the dissociation of adsorbed AlH2 into adsorbed AlH and H on Rh(111) was studied in r2SCAN+rVV10//rev-vdW-DF2 (remark: this method puts whole depositions too far uphill; a bond is so stretched that an adsorbate may be little more than its pieces; the slab's lower magnetic state isn't used), where its surface reaction energy ΔE, each adsorbate in its own cell equals -0.03 eV.

Within ωB97X-D3(BJ), gaseous Ca(O2CH)⁻ (singlet, anion of: (formato)calcium) is found to have a centre-to-ligand Ca–O distance of 2.394 Å and a ∠O–Ca–O of 55 degrees.

Si incorporated on the Ga sublattice in gallium(III) nitride (GaN) (charge +1, C3v symmetry, local vibrational mode: the 3rd highest of 5, mainly a stretch of N-Si) was studied in r²SCAN (remark: may lie within the host's longitudinal optical band), where its ω_harm equals 764 cm^-1, its harmonic vibrational frequency with silicon-30 substituted for the defect's silicon-28 atom equals 760 cm^-1 and its harmonic wavenumber after ¹⁴N → ¹⁵N isotope substitution at an N site 1.79 Å from the defect Si atom equals 751 cm^-1.

Within r2SCAN on r2SCAN+rVV10 geometries, the 180° polarization domain wall with (100) as its wall plane in ferroelectric tetragonal PbTi0.667Hf0.333O3 (1 random config., N_sites = 180) (remark: not checked against measurements; the walls aren't all flat) is found to have a γ_DW of 125 mJ/m².

A Cl atom (bonded to Ta; accepting an H bond from O; one of 3 alike) of intact adsorbed TaCl5 on OH-terminated amorphous HfO2 (6.7 OH nm⁻²) (adsorption density 0.84 nm⁻²) was studied in HSE06 ΔSCF on r2SCAN+rVV10 geometries (remark: not checked against measurements; one small patch, and a learned potential made the glass; a bond of the surface opens), where its Cl 2p3/2 core-level shift relative to Cl bonded to Ta in gas-phase TaCl5 (heavy-atom neighbor at 2.32 Å) equals -2.54 eV.

Within PBEsol on r2SCAN+rVV10 geometries, wurtzite Al0.750Ga0.250N, 180° domain wall, (21-30) wall plane (array of kinks spaced 2.5 cells apart on an IDB*, wall moves as the kinks move, one random distribution of the atoms over 216 sites) (remark: not checked against measurements) is found to have a γ_DW of 309 mJ/m².

An O atom (bonded to 3 In; to 3 In and 1 Zn without the defect; 1.62 Å from the defect) at an O vacancy (charge +2; the missing O was bonded to 3 In; nearest metals In at 2.3 Å, In at 2.3 Å, In at 2.5 Å, In at 3.1 Å and In at 3.2 Å) in amorphous 10:1:1 indium-gallium-zinc oxide was studied in r²SCAN (remark: not checked against measurements; a learned potential made the glass; without the cell's charged background, about 0.2 eV higher per unit of positive charge; with the core hole its sign may differ), where its initial-state ΔBE(O 1s) vs. the O mean in the defect-free film equals -0.04 eV and its O 1s binding energy shift in the initial-state approximation, relative to the same atom without the defect equals -0.30 eV.

(Zn, Si)-codoped w-GaN with Zn on 12.5% and Si on 12.5% of cation sites (no applied stress, one SQS realization with cell contents Ga36Zn6Si6N48, uniformly poled (one domain)) was studied in GGA-PBEsol (remark: not checked against measurements), where its e33 piezoelectric coefficient equals 0.71 C/m², its e31 piezoelectric coefficient equals -0.43 C/m², its e15 piezoelectric coefficient equals -0.29 C/m² and its clamped-film piezoelectric coefficient e31,f equals -0.61 C/m².

Within r2SCAN+rVV10, a shorted capacitor of polar (Pca21) ZrO2 (001) between IrAl(110) electrodes (8 cation planes thick, CsCl-type IrAl strained to fit the film, abrupt single-domain model, polarization counted from cubic fluorite, planes counted from the interface that the polarization points away from) (remark: not checked against measurements) is found to have a N(E_F) in cation plane 7 of 0.0036 per eV per cation and a N(E_F) in cation plane 8 of 0.063 per eV per cation.

Ti(OiPr)4 adsorbed on bare TiN(100) (adsorbed without dissociation, 0.56/nm²) was studied in r2SCAN+rVV10 (remark: this method missed its lab check), where its adsorption energy (negative if bound) equals -4.38 eV.

Within DD-PBE0, substitutional F at the O site in a-InGaZnO with In:Ga:Zn = 2:1:3 (O site, original bond lengths 1.89 Å (Ga), 2.09 Å (In), 2.19 Å (In)) (remark: a learned potential made the glass; not checked against measurements; one site in one model; may include the glass's own relaxation; includes a lasting rearrangement of the glass) is found to have a trap depth E_c − E_t (+1/-1) of -1.09 eV.

A C atom (bonded to 3 H and N; one of 6 alike) of intact adsorbed ZrCp(NMe2)3 on bare Ir(111) (coverage 0.98 per nm²) was studied in PBEsol ΔSCF on r2SCAN+rVV10 geometries (remark: not checked against measurements; at best metastable, as a reacted form is lower), where its shift in carbon 1s binding energy from that of carbon bonded to 3 H and N in gaseous cyclopentadienyl tris(dimethylamino)zirconium, after addition of the adsorbate-free surface's work function equals -0.04 eV.

Within r²SCAN, a Ga atom (bonded to 5 O; to 4 O without the defect; 2.53 Å from the defect) (the higher in shift of 2 such) at interstitial H (charge -1; as a hydroxyl; nearest metals Ga at 2.5 Å, Ga at 2.5 Å, Ga at 2.8 Å, Ga at 2.9 Å and In at 3.0 Å) in InGaZnO4 in the amorphous state (remark: not checked against measurements; a learned potential made the glass; metals trap two of the electrons, and in HSE06 such forms are almost never as stable as charge +1; includes a lasting rearrangement of the glass; without the cell's charged background, about 0.2 eV higher per unit of positive charge; with the core hole its sign may differ) is found to have an initial-state ΔBE(Ga 1s) vs. the Ga mean in the defect-free film of 0.27 eV and a Ga 1s binding energy shift in the initial-state approximation, relative to the same atom without the defect of -0.11 eV.

Within ωB97M-V//ωB97X-D3(BJ), gaseous GaMe2(nPr) (name: dimethyl(propyl)gallium) is found to have a C 2p contribution to the orbital from which the electron is removed in vertical ionisation of 71 %, a H 1s contribution to the orbital from which the electron is removed in vertical ionisation of 12 %, a Ga 4p contribution to the orbital from which the electron is removed in vertical ionisation of 10 % and an rms radius of the hole orbital for vertical ionization of 2.0 Å.

Within r2SCAN+rVV10 on rescaled r2SCAN geometries, the V_Au–C complex in purple gold (AuAl2) (space group Fm-3m) (C uptake from CH4 with H2 evolution, at a site bordered by 6 Al, counting the cost of creating the vacancy by moving one Au to its elemental phase) (remark: not checked against measurements) is found to have an energy of solution ΔE_sol (ZPE not included) of 4.76 eV and a solution energy including r2SCAN zero-point energy of 4.14 eV.

12.5 cat.% Y + 6.25 cat.% Ce co-doped tetragonal HfO2 (P42/nmc) with compensating O vacancies on 3.12% of O sites (no applied stress, one SQS realization with cell contents Hf26Y4Ce2O62) was studied in DFT-LDA (remark: the same calculation in r2SCAN+rVV10 missed its lab check; the tetragonal cell is distorted, and is tetragonal only on average; linear only in small fields; functionals disagree widely), where its one third of the trace of the static dielectric tensor at fixed strain equals 32.2, its ε_min^S (static, smallest principal value) equals 23.1, its middle principal static relative permittivity at fixed strain equals 33.6 and its largest principal static dielectric constant at fixed strain equals 39.9.